splitting of adsorbed H2 into 2 hydrogen adatoms on the (110) surface of molybdenum precovered with 2.3 ethylcyclopentadienyl ligands per square nanometer, surface cell area 1.75 nm² by harmonic transition-state theory on optB88-vdW//rev-vdW-DF2 (remark: the same calculation in rev-vdW-DF2 missed its lab check on clean surfaces' barriers; an adsorbed state may be short-lived; it may split as it lands; the saddle has no imaginary mode on a rigid slab; the saddle is mainly another motion than the bond's breaking) => 200 °C forward rate constant, log10(k/s⁻¹) 12.8, 300 °C forward rate constant, log10(k/s⁻¹) 12.8, 400 °C forward rate constant, log10(k/s⁻¹) 12.8
dissociation of Ni(CH3CH(CH2)NCHCHNCH(CH3)CH3)* into Ni* and CH3CH(CH2)NCHCHNCH(CH3)CH3* on Al-terminated NiAl(100) by harmonic transition-state theory on optB88-vdW//rev-vdW-DF2 (remark: the same calculation in rev-vdW-DF2 missed its lab check on barriers) => 200 °C forward rate constant, log10(k/s⁻¹) 2.5, 300 °C forward rate constant, log10(k/s⁻¹) 4.3, 400 °C forward rate constant, log10(k/s⁻¹) 5.6, log10(k_rev/s⁻¹) at 300 °C, per site at unit coverages 1.7
the reaction NH3* + Cl* → NH2* + HCl* on Ir(111) precovered with 7.8 Cl per nm², 1.03 nm² cell by harmonic transition-state theory on RPBE//rev-vdW-DF2 (remark: the layer rearranges into a higher form than its reference, and a lower one may exist; the barrier may be too high, as the path starts above the reactants' lowest state; the search may have missed a lower arrangement of the layer) => log10(k_f/s⁻¹) at 200 °C, per site at unit coverages 3.4, log10(k_f/s⁻¹) at 300 °C, per site at unit coverages 5.5, log10(k_f/s⁻¹) at 400 °C, per site at unit coverages 7.0, log10(k_rev/s⁻¹) at 300 °C, per site at unit coverages 11.9
the reaction CHCCH(CH)O* → CHCHO* + CHC* on Rh(100) by harmonic transition-state theory on r2SCAN+rVV10//rev-vdW-DF2 (remark: the same calculation in rev-vdW-DF2 missed its lab check on barriers) => 200 °C forward rate constant, log10(k/s⁻¹) 7.7, 300 °C forward rate constant, log10(k/s⁻¹) 8.8, 400 °C forward rate constant, log10(k/s⁻¹) 9.5, log10(k_rev/s⁻¹) at 300 °C, per site at unit coverages -1.6
reaction Hdmap* → dmap* + H* on Al/Cu-terminated η2-CuAl(001) (axes b < c < a), Hdmap: 1-dimethylamino-2-propanol, dmap: 1-dimethylamino-2-propoxide by harmonic transition-state theory on rev-vdW-DF2 (remark: this method missed its lab check on barriers) => 200 °C forward rate constant, log10(k/s⁻¹) 11.3, 300 °C forward rate constant, log10(k/s⁻¹) 11.5, 400 °C forward rate constant, log10(k/s⁻¹) 11.7, log10(k_rev/s⁻¹) at 300 °C, per site at unit coverages 1.2, log10 of the reaction probability per gas-surface collision at 300 °C 0.0
reaction Ru(tmm)(CO)3* → Ru(CO)3* + tmm* on Al-terminated RuAl(100) precovered with 5.0 C2H5 per nm², 1.61 nm² cell, tmm: trimethylenemethane by harmonic transition-state theory on rev-vdW-DF2 (remark: this method missed its lab check on clean surfaces' barriers; DFT didn't follow the whole path; may be too fast, as any rise to the separated fragments isn't counted) => 200 °C forward rate constant, log10(k/s⁻¹) -7.2, 300 °C forward rate constant, log10(k/s⁻¹) -4.1, 400 °C forward rate constant, log10(k/s⁻¹) -2.0, decadic logarithm of the reactive sticking coefficient at 300 °C in the absence of blocking by the layer -18.4
reaction Ru(Me-amd)2(CO)2* → Ru(CH3NC(CH3)NCH2)(Me-amd)(CO)2* + H* on Ru(0001) precovered with 5.7 CO per nm², 1.59 nm² cell, Me-amd: N,N'-dimethylacetamidinate by harmonic transition-state theory on optB88-vdW//rev-vdW-DF2 (remark: the same calculation in rev-vdW-DF2 missed its lab check on clean surfaces' barriers; may be too fast, as any rise to the separated fragments isn't counted) => 200 °C forward rate constant, log10(k/s⁻¹) 7.3, 300 °C forward rate constant, log10(k/s⁻¹) 8.3, 400 °C forward rate constant, log10(k/s⁻¹) 9.0, decadic logarithm of the reactive sticking coefficient at 300 °C in the absence of blocking by the layer 0.0
SiF2I2* → SiFI2* + F* on Si/Ti-terminated Ti5Si3(0001) by harmonic transition-state theory on RPBE//rev-vdW-DF2 (remark: the program warned about an electronic state; an adsorbate has partly split; the barrier may be too low, as DFT didn't follow the whole path; it probably has a faster way to split) => 200 °C forward rate constant, log10(k/s⁻¹) 11.4, 300 °C forward rate constant, log10(k/s⁻¹) 11.6, 400 °C forward rate constant, log10(k/s⁻¹) 11.8
reaction SiH2Cl2* → SiH2Cl* + Cl* on Si-terminated PtSi(011) (axes b < a < c) precovered with 3.8 CH3 per nm², surface cell area 1.58 nm² by harmonic transition-state theory on optB88-vdW//rev-vdW-DF2 (remark: the same calculation in rev-vdW-DF2 missed its lab check on clean surfaces' barriers) => 200 °C forward rate constant, log10(k/s⁻¹) 7.3, 300 °C forward rate constant, log10(k/s⁻¹) 8.1, 400 °C forward rate constant, log10(k/s⁻¹) 8.6, log10(k_rev/s⁻¹) at 300 °C, per site at unit coverages -3.2, decadic logarithm of the reactive sticking coefficient at 300 °C in the absence of blocking by the layer -3.3
reaction Si2H6* → 2 SiH3* on Ni/Si-terminated NiSi(111) precovered with 0.6 iPr-dad per nm², 1.54 nm² cell, iPr-dad: 1,4-diisopropyl-1,4-diazabutadiene by harmonic transition-state theory on rev-vdW-DF2 (remark: this method missed its lab check on clean surfaces' barriers; an adsorbed state may be short-lived) => 200 °C forward rate constant, log10(k/s⁻¹) 8.0, 300 °C forward rate constant, log10(k/s⁻¹) 8.8, 400 °C forward rate constant, log10(k/s⁻¹) 9.4
F migration from adsorbed ZrF4 to adsorbed Al(N(CH3)2)3 to give Al(N(CH3)2)3F* + ZrF3* on Al-terminated D023-ZrAl3(110) by harmonic transition-state theory on RPBE//rev-vdW-DF2 => log10(k_f/s⁻¹) at 200 °C, per site at unit coverages -1.6, log10(k_f/s⁻¹) at 300 °C, per site at unit coverages 1.1, log10(k_f/s⁻¹) at 400 °C, per site at unit coverages 3.0, log10(k_rev/s⁻¹) at 300 °C, per site at unit coverages 9.5
the reaction CH3CHCH2N(CH3)CH3* → CH3N(CH3)CH2CHCH2* + H* on Al-terminated Ni2Al3(10-11) by harmonic transition-state theory on optB88-vdW//rev-vdW-DF2 (remark: the same calculation in rev-vdW-DF2 missed its lab check on barriers; the barrier may be too low, as DFT didn't follow the whole path) => 200 °C forward rate constant, log10(k/s⁻¹) -1.6, 300 °C forward rate constant, log10(k/s⁻¹) 0.9, 400 °C forward rate constant, log10(k/s⁻¹) 2.7, log10(k_rev/s⁻¹) at 300 °C, per site at unit coverages -1.7
fragmentation of adsorbed Si3H8 into adsorbed SiH3SiH2SiH2 and one hydrogen adatom on the Si-terminated (111) face of C54 TiSi2 precovered with bromine at an areal density of 8.8 atoms/nm², surface cell area 1.36 nm² by harmonic transition-state theory on RPBE//rev-vdW-DF2 (remark: the surface itself rearranges; the layer rearranges into a lower form than its reference; it may split as it lands; the layer has a lower arrangement that the search missed; counts from the reactant's rearranged layer; the top may be too high, as its layer is in a higher form than the reactant's; the search may have missed a lower arrangement of the layer; may include a further rebuilding of the surface; the layer is metastable; the reactant is unbound in this method, so this means little) => 200 °C forward rate constant, log10(k/s⁻¹) -21.7, 300 °C forward rate constant, log10(k/s⁻¹) -15.8, 400 °C forward rate constant, log10(k/s⁻¹) -11.7
Br transfer from adsorbed SiBrI3 to the Mo/Si-terminated tetragonal MoSi2(110) surface to give SiI3* and Br* by harmonic transition-state theory on rev-vdW-DF2 (remark: this method missed its lab check on barriers; the barrier may be too low, as DFT didn't follow the whole path) => 200 °C forward rate constant, log10(k/s⁻¹) 8.6, 300 °C forward rate constant, log10(k/s⁻¹) 9.3, 400 °C forward rate constant, log10(k/s⁻¹) 9.7, log10(k_rev/s⁻¹) at 300 °C, per site at unit coverages 3.0, log10 of the reaction probability per gas-surface collision at 300 °C 0.0
surface reaction Co(CH2CHCH2)(CO)2_ads → Co(CH2CHCH2)(CO)_ads + CO_ads at the Co/Si-terminated (110) surface of CoSi2 by harmonic transition-state theory on rev-vdW-DF2 (remark: this method missed its lab check on barriers; the saddle is mainly another motion than the bond's breaking) => 200 °C forward rate constant, log10(k/s⁻¹) 7.2, 300 °C forward rate constant, log10(k/s⁻¹) 8.2, 400 °C forward rate constant, log10(k/s⁻¹) 8.9, log10(k_rev/s⁻¹) at 300 °C, per site at unit coverages 5.0
reaction Cu(P(CH3)3)(acac)* → Cu(P(CH3)3)* + acac* on Al-terminated θ-CuAl2(001) precovered with 1.6 acac per nm², 1.83 nm² cell, acac: acetylacetonate by harmonic transition-state theory on optB88-vdW//rev-vdW-DF2 (remark: the same calculation in rev-vdW-DF2 missed its lab check on clean surfaces' barriers; the surface itself rearranges; an adsorbed state may be short-lived; it may split as it lands; the layer rearranges into a higher form than its reference, and a lower one may exist; only an estimate, as no saddle converged; may be too fast, as any rise to the separated fragments isn't counted) => 200 °C forward rate constant, log10(k/s⁻¹) 9.6, 300 °C forward rate constant, log10(k/s⁻¹) 10.1, 400 °C forward rate constant, log10(k/s⁻¹) 10.5